Computed values

LDA predicts that orthorhombic KAgCu$_{2}$Br$_{4}$ [I222] has a conduction-band effective mass of 0.44 m_0.